Calculated properties

Calculations on Ga5AlP3Sb3 in P3m1 with MACE-MPA-0 (machine-learned potential) yield an energy of formation of -0.2 eV per atom.